Simulation summary

According to r2SCAN on PBEsol geometries, Re randomly substituted for Mo in cubic molybdenum (space group No. 229) (defect-to-lattice-site ratio 25.0:100) has an approx. Mo share of PDOS(E_F) of 73 % and an approx. Re share of PDOS(E_F) of 27 %.
According to ωB97M-V/SMD//B3LYP-D4, Si–N bond cleavage in Si(OH)3-NHSi(NH2)3 (silicon nitride cluster model) via acid hydrolysis with aqueous H3O⁺ (with 3 extra explicit water molecules and 1 M etchant, via an associative route) (remark: this method missed its lab check; ωB97M-V's Si-N barriers are far below those from measured etch rates) has an effective activation Gibbs energy at 25 °C (maximum rise above the lowest preceding minimum, reactants included) of 52.7 kJ/mol, a log10(k_Eyring/s⁻¹) per bond at 25 °C with 1 mol/L etchant of 3.6 and a per-bond log_10(k_TST/L mol⁻¹ s⁻¹) at 25 °C in the dilute limit of 7.6.
At the HSE06 hybrid DFT level, the Cu_Zn–N_O center in wurtzite zinc oxide (charge -1, spin 1/2, about C3v symmetry, nucleus: Zn with 4 O at 1.95 to 1.98 Å, 3.25 Å from the atom with the most spin, mean of 3 alike) (remark: the isotropic part lacks core polarization) shows an isotropic part of the zinc-67 hyperfine coupling of 1.84 MHz and an axial component (A∥ − A_iso)/2 of the ⁶⁷Zn hyperfine tensor of 0.30 MHz.
According to r2SCAN meta-GGA, polar o-HfO2 with 6.25% of the cations replaced by Sn (ε = +2% (biaxial), (111) film, Hf30Sn2O64 SQS supercell, uniform P reversal along the tetragonal-mediated path) (remark: the same calculation in r2SCAN+rVV10 missed its lab check; the tetragonal structure is distorted; real films switch at far lower fields) has an intrinsic coercive field from the maximum slope of the switching path, forward of 11.6 MV/cm and an intrinsic switching field from the maximum slope of the energy path, backward of 18.8 MV/cm.
According to r2SCAN + T-matrix, a Cl_P center in zinc-blende gallium phosphide (space group No. 216) (uncharged defect, chlorine relaxed away from the ideal site) (remark: not checked against measurements; rough, as an atom is too loosely held to be harmonic) has a lowest phonon scattering resonance frequency (sharp or broad) from phase-shift analysis of 1.6 THz.
According to r2SCAN-D4//ωB97X-D3(BJ), the gas-phase dissociative electron attachment e⁻ + Nb(tBu)Cl4 → NbCl4⁻ + tBu (remark: not checked against measurements) has a thermochemical threshold E_th(0 K) of -1.31 eV.
According to r2SCAN meta-GGA, a H_i center in tetragonal tantalum (space group No. 136) (H at its preferred site, with 4 Ta in its coordination shell) has a minimum H-Ta distance of 1.94 Å and a distance between the H atom and the closest Ta site of the perfect lattice of 1.89 Å.
According to PBEsol with a finer k-mesh on r2SCAN+rVV10 geometries, a shorted Hf0.5Zr0.5O2-based FeCAP (Pca21 phase, (111) orientation) with Pt(111) electrodes (6 cation planes thick, ordered alloy, fcc Pt strained to fit the film, abrupt single-domain model, polarization counted from cubic fluorite, with Ta in place of all the outermost cations and 1/2 O added for each outermost cation at its top interface) (remark: not checked against measurements; an electrode reconstructed) has an areal energy difference ΔE/A (polarised up minus polarised down) of -0.01 J/m2.
At the r2SCAN meta-GGA level, antimony diffusion via vacancies in cubic ruthenium monosilicide (space group No. 221) (substitutional on the Si site, paired with V_Si) (remark: not checked against measurements) shows a binding energy of the solute–vacancy pair (positive values mean binding) of 0.57 eV.
According to HSE06 hybrid DFT, Os on Hf's site in monoclinic HfO2 (space group P21/c) (charge -1, spin 1/2, about C1 symmetry, nucleus: Hf with 7 O at 2.05 to 2.23 Å, 3.16 Å from the atom with the most spin) (remark: hardly checked against measurements for such a metal; the isotropic part lacks core polarization) has a ¹⁷⁷Hf HFC principal value A_ii (lowest in magnitude) of 17.7 MHz, a principal component of A(¹⁷⁷Hf) with the second-largest magnitude of 18.5 MHz and a largest-magnitude principal value of the ¹⁷⁷Hf hyperfine tensor of 19.4 MHz.
At the binary-encounter-Bethe (BEB) theory on G0W0 levels//ωB97X-D3(BJ) level, gaseous InH(NH2) (name: amidohydridoindium) (remark: not checked against measurements) shows a total electron-impact ionization cross section Q_ion(8 eV) of 0.0283 Å², a total electron-impact ionization cross section Q_ion(10 eV) of 0.435 Å², a total electron-impact ionization cross section Q_ion(12 eV) of 1.08 Å², a total electron-impact ionization cross section Q_ion(15 eV) of 2.14 Å², a total electron-impact ionization cross section Q_ion(20 eV) of 3.79 Å² and a total electron-impact ionization cross section Q_ion(30 eV) of 5.93 Å².
According to optB88-vdW//rev-vdW-DF2, Ir(CO)3 adsorbed on Ir(111) precovered with 6.2 CH3C per nm² (1.61 nm² cell) (remark: the same calculation in rev-vdW-DF2 missed its lab check on clean surfaces; the clean surface's cell may differ in width) has a coverage-induced change in adsorption energy from the clean surface (positive if weaker) of 0.70 eV.
According to HSE06 hybrid DFT, Si on Ge's site next to interstitial O in diamond-cubic Ge (space group Fd-3m) (in its lowest form at each charge) has a lowest eigenvalue of the elastic dipole tensor in charge state 0 (positive for lattice expansion) of 0.7 eV, a P_2 (q = 0), elastic dipole tensor eigenvalue with P_1 ≤ P_2 ≤ P_3 (positive for expansion) of 1.0 eV and a P_1 in the 0 charge state (elastic dipole principal values ordered P_1 ≥ P_2 ≥ P_3, positive for dilatation of the crystal) of 13.4 eV.
At the rev-vdW-DF2//r2SCAN+rVV10 level, the reaction O-SiH2(NHtBu)* + H2O2 → O-SiH(NHtBu)(OH)* + H2O (oxidant's insertion; following O-H* + SiH2(NHtBu)2 → O-SiH2(NHtBu)* + tBuNH2; the grafted Si is bonded to one O of the surface) on α-cristobalite SiO2(101) slab with 4.9 single Si–OH groups per square nanometer of surface (slab area 1.63 nm² per cell) (remark: not checked against measurements) shows an energy change on reactant adsorption (adsorbed minus separated) of -0.73 eV, a reaction energy with reactants and products at infinite separation of -4.48 eV, an E_rxn at the preferred site among those considered (non-interacting reactants to non-interacting products) of -4.66 eV, a reaction energy from isolated reactants to adsorbed products (before desorption) of -5.22 eV and an E_des of the gas-phase product of 0.73 eV.
According to HSE06 on r2SCAN geometries, a Zn atom (bonded to 4 O; 2.77 Å from the defect) at an O vacancy (charge +2; the missing O was bonded to 1 Ga and 2 Zn; nearest metals Ga at 2.4 Å, Zn at 2.7 Å, Zn at 2.7 Å, Zn at 2.7 Å and Zn at 2.8 Å) in non-crystalline Ga-Zn oxide of metal composition Ga:Zn = 1:5 (remark: such values missed their lab check; a learned potential made the glass; the sign means little, as η is near 1) has a ⁶⁷Zn quadrupole coupling C_Q (eQV_zz/h) of -30.3 MHz.
According to rev-vdW-DF2, SiH2Cl on Co/Si-terminated CoSi(100) with 3.4 preadsorbed CO per nm² (cell cross-section 1.17 nm^2) has a sum of net atomic Bader charges over the adsorbate of 0.00 e, a ΔΦ (after minus before adsorption) of -0.09 eV and an upper end of the adsorbate's harmonic vibrational spectrum of 2146 cm-1.
According to RPBE on r2SCAN geometries, Pd migration by the vacancy mechanism in NbN (space group P-6m2) (on Nb's site, paired with a vacancy of Nb) (remark: not checked against measurements; activation energies built on it missed their lab check) has an activation energy for migration within the (001) plane of 2.08 eV, an E_m (3D), upper bound of 3.03 eV and a maximum saddle-point energy of the dopant-moving jumps, with the lowest dopant–vacancy pair as zero of 1.69 eV.
According to PBEsol on HSE06 geometries, an O vacancy with 2 N in place of 2 O beside it (charge +5; spin moment 1 μB; 1.4 Å into the amorphous InGaZnO4 from the interface; nearest its centre are O at 1.6 Å, O at 2.1 Å and N at 2.1 Å) in a stack of amorphous SiO2 on amorphous InGaZnO4 (remark: atoms' shifts narrowly missed their lab check; one small model of the interface; includes a wider rearrangement of the stack; an unsure alignment; atoms move off their sites; the defect has rebonded away from its first site) has an initial-state O 1s binding energy shift due to the defect, for a single atom 1.6 Å from the defect centre of 3.14 eV, an initial-state O 1s binding energy shift due to the defect, for a single atom 2.1 Å from the defect centre of 2.90 eV, an initial-state Zn 2p binding energy shift due to the defect, for a single atom 2.5 Å from the defect centre of 0.34 eV, an initial-state Ga 2p binding energy shift due to the defect, for a single atom 2.8 Å from the defect centre of 1.42 eV, an initial-state Zn 2p binding energy shift due to the defect, for a single atom 2.8 Å from the defect centre of 0.42 eV and an initial-state In 3d binding energy shift due to the defect, for a single atom 2.9 Å from the defect centre of 1.43 eV.
According to r2SCAN+rVV10, Sc,H-codoped t-HfO2 (P42/nmc) with 6.25% Sc on the cation sublattice and 3.12% H on the anion sublattice (stress-free, Hf30Sc2O62H2 SQS supercell, one configuration) has an effective coordination number of hydrogen of 2.1 and an average first-shell bond length of H of 2.041 Å.
At the PBEsol on r2SCAN geometries level, an Os_N center in trigonal ditantalum nitride (space group No. 162) (most favorable crystallographically distinct site, rich conditions limited only by the pure elements or spontaneous vacancies, no other intermetallics or compounds included) (remark: not checked against measurements) shows a defect formation energy of dissolved Os, Ta-rich chemical potentials, bulk Os reference of 5.19 eV and a defect formation energy of dissolved Os, N-rich chemical potentials, bulk Os reference of 8.36 eV.
At the RPBE at r2SCAN's lattice level, the N_O–Zn_In center in bixbyite indium oxide (space group No. 206) (C1-symmetric defect with net charge +2) shows a N-O bond distance at the defect site of 1.272 Å.
According to rev-vdW-DF2, substitutional Ti at the W site in a freestanding 2H-WS2 monolayer under a tensile biaxial strain of 2% (remark: a lower bound, as the guest's own compounds aren't counted; not checked against measurements) has a neutral defect formation energy under W-rich conditions, with μ_Ti referenced to hcp Ti of -0.70 eV and a neutral defect formation energy under S-rich conditions, with μ_Ti referenced to hcp Ti of -3.15 eV.
According to r2SCAN-D4//ωB97X-D3(BJ), SiH2Cl2 + CH3C(O)OH → SiHCl2OC(CH3)(O) + H2 (gas-phase protonolysis) (remark: the same calculation in ωB97M-V missed its lab check on activation energies) has a ΔH‡ (298 K, singlet path, vs. separated reactants) of 52.0 kJ/mol.
At the PBE0-D3(BJ)/SMD//B3LYP-D4 with no outer waters level, the aqueous conversion of [Cu(H2PO4)3(H2O)2]⁻ (square pyramidal, doublet, ligand bound by 3 phosphoryl O, protonated at phosphoryl O ×6) to [Cu(H2PO4)3(H2O)3]⁻ (octahedral, doublet, ligand bound by 2 phosphoryl O and 1 phosphoryl OH, protonated at coordinated phosphoryl O and phosphoryl O ×5) (balanced by liquid water; ligand, in any protonation state: phosphate) (remark: not checked against measurements) shows a ΔG° at 25 °C of 38.5 kJ/mol.